Crystal, Case, Theory, Remark, Closest Br–Cu contact distance to the surface [Å], Maximum bond length r_max(Br–Cu_surf) [Å], Δz above the uppermost heavy atom of the adsorbate-free surface [Å]
bare Cu(111) slab, "Br atom (bonded to 3 Cu of the surface) of reacted BrF3 (split into Br (on Cu) and 3 × F (on Cu)), at a coverage of 1.14/nm²", r2SCAN+rVV10, other products may be lower, 2.46, 2.50, 2.0